Simulation summary

[r2SCAN] silicon [No. 227], ordered alloy with N substituting for 1 of 16 Si atoms, modeled as electrically neutral Si15N in a R3m cell (remark: good to about 1 Å³): (V_alloy − V_host) per N atom = -16.5 Å^3